First-principles data

Crystal, Space group, Functional, Result
YbAgBi, P63mc, r²SCAN+rVV10, resistivity times mean free path along worst axis 119 ×10⁻¹⁶ Ω m²
C10H11AuIN3, "P-1, #2", HSE, computed band gap 3.30 eV